Calculated properties

At the RPBE level, Ir at the bcc Mo Σ19 (116)[1-10] symmetric tilt boundary (solute concentration at the boundary of 1 atom/0.61 nm²) (remark: only its sign in r2SCAN was checked against measurements) shows a Rice-Wang strengthening energy per solute atom (positive = strengthening, negative = embrittling), solute left at its as-cleaved site of 0.31 eV.